Simulation summary

formula; symmetry; case; functional; remark; result
HfVAu₄; P4/mmm; (110)-oriented surface, t_film = 9.8 Å; r²SCAN; doubtful; surface energy γ 1.20 J/m2
Ca2LaIn9; P4/mmm; Hg substituting for In (site 4 of 4), 1 in 18; PBEsol; -; DOS within ~0.4 eV of EF 0.495 states/eV per atom
Zr3RuLiZn; I4/mmm; -; r²SCAN; -; B0 111 GPa
Ti6N5; C2/m; (110) surface, 4.3 Å film; HSE06; -; theoretical Eg 0.00 eV
Cd5SSe2Te2; Cm; (010) surface, 6.6 Å film; PBEsol; -; theoretical Eg 1.49 eV
SrCa₅Ag₆; P2/m; neutral vacancy on the Ag sublattice (next to 6 Ag, 6 Ca and 2 Sr), vs. pure elements, 24 atoms/cell; HSE06; doubtful: it includes the strain energy of another functional's geometry; E_form 0.59 eV
HfTiSe₃Te; P2₁/m; Nb at the Ti position, 1 out of 4; r2SCAN+rVV10; doubtful: it includes the strain energy of another functional's geometry; substitution energy 1.21 eV
strontium metasilicate (SrSiO₃); Pna2₁; -; PBEsol; -; Debye characteristic temperature from elastic data 345.1 K
CrCuAl; P4/nmm; Cd at the Al position, 1 out of 8; r²SCAN; -; DOS within ~0.4 eV of EF 0.415 states/eV per atom
Pb7S2Se3Te2; P-1; neutral Li interstitial, 28-atom cell, from the pure elements; MS1; doubtful: it includes the strain energy of another functional's geometry; E_form -0.44 eV
MgFe₃O₄; Pm3̄m; -; r²SCAN; -; "DOS within ~0.4 eV of EF 0.610 states/eV per atom; DOS spin polarization near EF -99.95 %; largest single-site spin moment (m_max) 3.666 Bohr magnetons; alloy formation enthalpy from the Fm3̄m parent compounds FeO and MgO 37.68 meV per atom"
FrRb₂TaTe₄; I4̄2m; neutral vacancy on the Ta sublattice, supercell of 32 atoms; r²SCAN; -; "mean radial shift ⟨Δr⟩ of the defect's first neighbours (negative if inward) -0.606 angstrom; largest atomic shift in the host crystal 0.809 angstrom"